First-principles data

uncovered (0001) face of ruthenium, C atom (in C6H18HfN3; bonded to 3 H and N; C-N 1.45 Å; one of 5 alike) of the adsorbed product of the step Hf(NMe2)4 → Hf(NMe2)3* + NMe2*, adsorbate coverage of 0.99 per nm² by r2SCAN on r2SCAN+rVV10 geometries (remark: the product may have lower forms; the hole is probably overscreened in this small cell; a charge-transfer final state, so the main line may lie higher) => Bader charge on C in the core-hole state, including the charge of the hole -0.77 e, gain in QTAIM electron population of the adsorbate due to the core hole (exaggerates the charge transfer) 0.79
α-cristobalite SiO2(101) with 4.9 Q³ silanols/nm², C atom (in C7H9Ru; bonded to 3 C and Ru) of the adsorbed product of the step O-H* + Ru(EtCp)(dmpd) → O-Ru(EtCp)* + Hdmpd (dmpd = 2,4-dimethylpentadienyl), adsorbate coverage of 0.61 per nm² by r2SCAN on r2SCAN+rVV10 geometries (remark: the product may have lower forms) => ground-state Bader charge of C -0.12 e, Bader charge on C in the core-hole state, including the charge of the hole -1.16 e, gain in QTAIM electron population of the adsorbate due to the core hole (exaggerates the charge transfer) 0.15
hydroxylated monoclinic HfO2(001), with 7.6 bridging OH per nm², C atom (in C6H17HfN2O; bonded to 3 H and N; one of 2 alike) of the adsorbed product of the step O-Hf(NEtMe)3* + H2O → O-Hf(NEtMe)2(OH)* + HNEtMe (earlier: Hf(NEtMe)4 binds at O-H and loses NEtMe as HNEtMe), coverage 0.95 per nm² by r2SCAN on r2SCAN+rVV10 geometries (remark: the product may have lower forms) => ground-state Bader charge of C 0.34 e, Bader charge on C in the core-hole state, including the charge of the hole -0.78 e, gain in QTAIM electron population of the adsorbate due to the core hole (exaggerates the charge transfer) 0.14, full span of initial-state C 1s XPS shifts within the set of like atoms (highest − lowest) 0.22 eV
bare Ir(111), C atom (bonded to H and 2 O) of intact adsorbed HCOOH, coverage 0.98 per nm² by r2SCAN on r2SCAN+rVV10 geometries => ground-state Bader charge of C 1.62 e, Bader charge on C in the core-hole state, including the charge of the hole 0.39 e, gain in QTAIM electron population of the adsorbate due to the core hole (exaggerates the charge transfer) 0.89
bare Mo(110), C atom (in C2H6Si; bonded to 3 H and Si, and to Mo of the surface) of the adsorbed product of the step SiMe3* → SiMe2* + Me* (earlier: SiMe3(NMe2) dissociates at its bond to NMe2), coverage 0.89 per nm² by r2SCAN on r2SCAN+rVV10 geometries (remark: the product may have lower forms) => ground-state Bader charge of C -0.66 e, Bader charge on C in the core-hole state, including the charge of the hole -1.38 e, gain in QTAIM electron population of the adsorbate due to the core hole (exaggerates the charge transfer) 0.71
(2×1)-reconstructed Si(100) surface with each dimer atom capped by one H, C atom (in C12H30HfN3; bonded to 2 H, N and C; one of 6 alike) of the adsorbed product of the step Si-H* + Hf(NEt2)4 → Si-Hf(NEt2)3* + HNEt2, adsorbate coverage of 0.85 per nm² by r2SCAN on r2SCAN+rVV10 geometries (remark: the product may have lower forms) => ground-state Bader charge of C 0.46 e, Bader charge on C in the core-hole state, including the charge of the hole -0.72 e, gain in QTAIM electron population of the adsorbate due to the core hole (exaggerates the charge transfer) 0.17, full span of initial-state C 1s XPS shifts within the set of like atoms (highest − lowest) 0.29 eV
clean (110)-oriented RuAl surface, C atom (bonded to O and Cr, and to 2 Ru and Al of the surface; one of 4 alike) of intact adsorbed Cr(CO)6, adsorbate coverage of 1.00 per nm² by r2SCAN on r2SCAN+rVV10 geometries (remark: at best metastable, as a reacted form is lower) => ground-state Bader charge of C 0.26 e, Bader charge on C in the core-hole state, including the charge of the hole -0.37 e, gain in QTAIM electron population of the adsorbate due to the core hole (exaggerates the charge transfer) 1.05
pristine surface of amorphous InGaZnO4, C atom (bonded to 3 H and Ga, and to Zn of the surface) of intact adsorbed GaMe3, adsorbate coverage of 0.86 per nm² by r2SCAN on r2SCAN+rVV10 geometries (remark: one small patch, and a learned potential made the glass; at best metastable, as a reacted form is lower) => ground-state Bader charge of C -0.49 e, Bader charge on C in the core-hole state, including the charge of the hole -1.26 e, gain in QTAIM electron population of the adsorbate due to the core hole (exaggerates the charge transfer) 0.22
amorphous Al2O3 with 7.2 OH groups/nm², C atom (bonded to H and 2 C; one of 4 alike) of intact adsorbed benzotriazole, adsorbate coverage of 0.90 per nm² by r2SCAN on r2SCAN+rVV10 geometries (remark: one small patch, and a learned potential made the glass; the surface is metastable, as it has a lower form) => ground-state Bader charge of C 0.08 e, Bader charge on C in the core-hole state, including the charge of the hole -1.21 e, gain in QTAIM electron population of the adsorbate due to the core hole (exaggerates the charge transfer) 0.09, full span of initial-state C 1s XPS shifts within the set of like atoms (highest − lowest) 0.20 eV